Simulation summary

Compound  Symmetry  System  Method  Remark  Result
calcium strontium orthosilicate  P2₁/m, #11  point defect Liᵢ×, 28-atom cell  r2SCAN meta-GGA  -  displacement d_max of the most displaced host atom 0.320 Å
YHfSb  P4/nmm, #129  point defect Hᵢ×, 24-atom cell, from the pure elements  DFT-LDA  doubtful: it includes the strain energy of another functional's geometry  energy of formation -1.05 eV